Calculated properties

Ga2NbZr2 (space group P4/mbm, No. 127) by r²SCAN → d ln μ/d ln V of the magnetic moment μ 6.84, bulk modulus B 127 GPa
RhNi8Y3 (space group R-3m, No. 166) by r²SCAN → μ_0M_s 0.15 T, spin polarization at the Fermi level -30 %
TaTl2RbCl8 (space group P2/m, No. 10) by r2SCAN+rVV10 → Ta-site V_zz -10.9 ×10²¹ V/m², Ta-site field-gradient asymmetry parameter 0.21, absolute value of eQV_zz/h at the tantalum nucleus 836 MHz, position of the highest-frequency peak in the tantalum NQR spectrum 178 MHz
Na2S4O6·2H2O (space group C2, No. 5) by r²SCAN → mean Bader effective charge Q_B of Na 0.91 e, mean Bader effective charge Q_B of H 0.62 e, mean Bader effective charge Q_B of S 1.65 e, mean Bader effective charge Q_B of O -1.36 e
Zn3Mg2SeS4 (space group I-4m2, No. 119) by r²SCAN → elastic stiffness constant C11 114 GPa, elastic stiffness constant C12 31.0 GPa, elastic stiffness constant C13 56.2 GPa, elastic stiffness constant C33 92.2 GPa, elastic stiffness constant C44 34.4 GPa, elastic stiffness constant C66 15.9 GPa
C10H12N2O6SZn (space group C2/c, No. 15) by r2SCAN + SOC → spin-orbit-induced spin splitting in the valence band 0.00 meV, valence-band spin-splitting constant 0.00 eV Å, conduction-band spin splitting Δ_c 0.00 meV, k-linear conduction-band spin-splitting coefficient 0.00 eV Å
Sn5As4Se (space group C2/m) by r²SCAN → mean Bader effective charge Q_B of Sn 0.77 e, mean Bader effective charge Q_B of As -0.75 e, mean Bader effective charge Q_B of Se -0.83 e
V2Ca2O7 (space group C2/m, No. 12) by r²SCAN → absolute value of eQV_zz/h at the vanadium nucleus 5.56 MHz, position of the highest-frequency peak in the vanadium NQR spectrum 1.18 MHz